DFT results

At the r2SCAN on HSE06 geometries level, the N–Al complex (N(O)–Al(Si)) in zircon-type HfSiO4 (charge +3, spin 1/2, about C1 symmetry) shows a total spin-up minus spin-down population of the Al atoms of 0.00 electrons, a total spin-up minus spin-down population of the Hf atoms of 0.03 electrons, a total spin-up minus spin-down population of the N atoms of 0.70 electrons, a total spin-up minus spin-down population of the O atoms of 0.27 electrons and a total spin-up minus spin-down population of the Si atoms of 0.00 electrons.
At the DD-PBE0 on HSE06 geometries level, the La–C complex (La(Al)–C(O)) in sapphire (Al2O3) (charge -1, spin 1/2, about C1 symmetry) shows a total spin-up minus spin-down population of the Al atoms of 0.03 electrons, a total spin-up minus spin-down population of the C atoms of 0.75 electrons, a total spin-up minus spin-down population of the La atoms of 0.09 electrons and a total spin-up minus spin-down population of the O atoms of 0.13 electrons.
According to DD-PBE0 on HSE06 geometries, the H–Al complex (H(i)–Al(Zr)) in monoclinic ZrO2 (space group P21/c) (charge -1, spin 1/2, about C1 symmetry) (remark: this charge is never the stable one) has a total spin-up minus spin-down population of the Al atoms of 0.00 electrons, a total spin-up minus spin-down population of the H atoms of 0.01 electrons, a total spin-up minus spin-down population of the O atoms of 0.29 electrons and a total spin-up minus spin-down population of the Zr atoms of 0.70 electrons.
According to HSE06, the Si–Al complex (Si(Ge)–Al(Ge)) in alpha-quartz GeO2 (space group P3121) (charge +1, spin 1, about C1 symmetry) has a total spin-up minus spin-down population of the Al atoms of -0.02 electrons, a total spin-up minus spin-down population of the Ge atoms of -0.01 electrons, a total spin-up minus spin-down population of the O atoms of 2.05 electrons and a total spin-up minus spin-down population of the Si atoms of -0.01 electrons.
According to r2SCAN on HSE06 geometries, the N–Al complex (N(B)–Al(B)) in h-BN (space group P63/mmc) (at the measured lattice, charge +1, spin 1/2, about C1 symmetry) has a total spin-up minus spin-down population of the Al atoms of 0.01 electrons, a total spin-up minus spin-down population of the B atoms of 0.10 electrons and a total spin-up minus spin-down population of the N atoms of 0.88 electrons.
According to DD-PBE0 on HSE06 geometries, Hf on Al's site next to Mg on Al's site in wurtzite AlN (space group P63mc) (charge +1, spin 1/2, about Cs symmetry) has a total spin-up minus spin-down population of the Al atoms of -0.01 electrons, a total spin-up minus spin-down population of the Hf atoms of 0.00 electrons, a total spin-up minus spin-down population of the Mg atoms of 0.03 electrons and a total spin-up minus spin-down population of the N atoms of 0.98 electrons.
At the DD-PBE0 on HSE06 geometries level, the Mg–Al complex (Mg(Si)–Al(Si)) in 4H-SiC (4H polytype, charge 0, spin 3/2, on the hexagonal site of Si and the quasi-cubic site of Si, about Cs symmetry) shows a total spin-up minus spin-down population of the Al atoms of 0.01 electrons, a total spin-up minus spin-down population of the C atoms of 2.73 electrons, a total spin-up minus spin-down population of the Mg atoms of 0.15 electrons and a total spin-up minus spin-down population of the Si atoms of 0.11 electrons.
According to DD-PBE0 on HSE06 geometries, the Li–Al complex (Li(i)–Al(Si)) in alpha-quartz SiO2 (charge +1, spin 1/2, about C1 symmetry) (remark: HSE06, which gave the structure, may spread the hole too far) has a total spin-up minus spin-down population of the Al atoms of -0.01 electrons, a total spin-up minus spin-down population of the Li atoms of 0.00 electrons, a total spin-up minus spin-down population of the O atoms of 1.02 electrons and a total spin-up minus spin-down population of the Si atoms of -0.01 electrons.